{"formula": "tetragonal Rb2SeCl4IBr", "sg": "#107", "case": "+1.2% biaxial strain in the (110) plane", "xc": "PBEsol+D3(BJ)", "energy relative to the unstrained cell [meV/atom]": 0.385, "mean in-plane stress, positive in tension [GPa]": 0.357}
{"formula": "IrAsTe", "sg": "Pmn21", "case": "+1% biaxial strain in the (100) plane", "xc": "LDA", "energy relative to the unstrained cell [meV/atom]": 3.042, "mean in-plane stress, positive in tension [GPa]": 2.431}
{"formula": "SrCuTeF", "sg": "P4/nmm", "case": "+2.4% uniaxial strain along [100], other dimensions held", "xc": "rev-vdW-DF2", "energy relative to the unstrained cell [meV/atom]": 3.609, "uniaxial stress, positive in tension [GPa]": 2.334}
{"formula": "zinc-blende Si0.5Ge0.5", "sg": "#216", "case": "-0.5% uniaxial strain along [110]", "xc": "MACE-MPA-0 (machine-learned potential)", "energy relative to the unstrained cell [meV/atom]": 0.193, "uniaxial stress, positive in tension [GPa]": -0.571}
{"formula": "wurtzite ZnSe", "case": "+2% biaxial strain in the (11-20) plane", "xc": "LDA", "energy relative to the unstrained cell [meV/atom]": 6.178, "mean in-plane stress, positive in tension [GPa]": 2.233}
{"formula": "trigonal Ga5InP5Sb", "sg": "#156", "case": "+2.4% biaxial strain in the (0001) plane, other dimensions held", "xc": "GFN1-xTB (tight binding)", "energy relative to the unstrained cell [meV/atom]": 13.07, "mean in-plane stress, positive in tension [GPa]": 3.459}
{"formula": "tetragonal PbTiO3", "sg": "P4mm", "case": "+1.5% biaxial strain in the (110) plane", "xc": "SCAN+rVV10", "energy relative to the unstrained cell [meV/atom]": 3.167, "mean in-plane stress, positive in tension [GPa]": 3.042}
{"formula": "monoclinic ordered Na0.5Li0.5AuF4", "sg": "#12", "case": "+3.6% biaxial strain in the (001) plane", "xc": "PBEsol", "energy relative to the unstrained cell [meV/atom]": 6.654, "mean in-plane stress, positive in tension [GPa]": 1.889}
{"formula": "rhombohedral W3Ti2", "sg": "#166", "case": "+1% biaxial strain in the (0001) plane", "xc": "EAM (force field)", "energy relative to the unstrained cell [meV/atom]": 4.152, "mean in-plane stress, positive in tension [GPa]": 3.932}
{"formula": "MgBeGe2P4", "sg": "I-4", "case": "-1.2% biaxial strain in the (001) plane", "xc": "CHGNet 0.3.0+D3(BJ) (machine-learned potential)", "energy relative to the unstrained cell [meV/atom]": 0.274, "mean in-plane stress, positive in tension [GPa]": -0.193}
{"formula": "FrCs3Br4", "sg": "Cmmm", "case": "-1.5% biaxial strain in the (010) plane", "xc": "r²SCAN+D3(BJ)-ATM", "energy relative to the unstrained cell [meV/atom]": 2.535, "mean in-plane stress, positive in tension [GPa]": -0.582}
{"formula": "wolframite InTaO4", "sg": "P2/c", "case": "-1% uniaxial strain along [010]", "xc": "r²SCAN+SOC", "energy relative to the unstrained cell [meV/atom]": 0.649, "uniaxial stress, positive in tension [GPa]": -1.721}
{"formula": "wurtzite ZnS", "case": "+2% biaxial strain in the (10-10) plane, other dimensions held", "xc": "PET-OMAD-S (machine-learned potential)", "energy relative to the unstrained cell [meV/atom]": 8.102, "mean in-plane stress, positive in tension [GPa]": 3.252}
{"formula": "delafossite LaCuO2", "sg": "R-3m", "case": "+2.4% biaxial strain in the (0001) plane", "xc": "PBEsol", "energy relative to the unstrained cell [meV/atom]": 10.62, "mean in-plane stress, positive in tension [GPa]": 3.913}
{"formula": "Cu2HgSnS4", "sg": "I-42m", "case": "-2.4% uniaxial strain along [100], other dimensions held", "xc": "r2SCAN", "energy relative to the unstrained cell [meV/atom]": 3.583, "uniaxial stress, positive in tension [GPa]": -2.265}
{"formula": "rock-salt MgSe", "case": "-3% biaxial strain in the (001) plane", "xc": "r2SCAN", "energy relative to the unstrained cell [meV/atom]": 18.44, "mean in-plane stress, positive in tension [GPa]": -5.160}